formula  symmetry  method  ε_2 at 0.5 eV excluding the intraband (Drude) term  ε_2 at 0.75 eV excluding the intraband (Drude) term  ε_2 at 1 eV excluding the intraband (Drude) term  ε_2 at 1.25 eV excluding the intraband (Drude) term  ε_2 at 1.5 eV excluding the intraband (Drude) term  ε_2 at 2 eV excluding the intraband (Drude) term
B2 AlIr  Pm-3m, cubic  r²SCAN  17  29  29  24  20  14